LDA (VWN) gives the (001) alpha-zirconium monosilicide surface (d_slab = 7.9 Å) a density of states within about 0.2 eV of the Fermi level of 0.918 states/eV per atom.
vdW-DF-C09 gives MoSi3C4 in P3m1 a density of states within about 0.2 eV of the Fermi level of 0.170 states/eV per atom.
DFT (PBEsol) gives the (001) surface of Ni2PdSb4 in C2/m (5.3 Å film) a density of states within about 0.2 eV of the Fermi level of 0.364 states/eV per atom.
DFT (PBEsol) predicts that the (010) HfTiSi2 surface in P2_1/m (d_slab = 7.4 Å) has a density of states within about 0.2 eV of the Fermi level of 0.585 states/eV per atom.